At the WC level, SnGeSi14 (R3) (remark: doubtful: it includes the strain energy of another functional's geometry) shows an enthalpy of mixing ΔH_mix from the R3 end members GeSi7 and SnSi7 of 2.261 meV per atom.